Computed values

According to r2SCAN on r2SCAN+rVV10 geometries, intact adsorbed Ga(tBu)3 on α-cristobalite SiO2(101) surface with 4.9 single silanol groups per nm² (adsorption density 0.61 nm⁻²) has a vacuum-level shift upon adsorption (vs. the adsorbate-free surface) of 0.06 eV.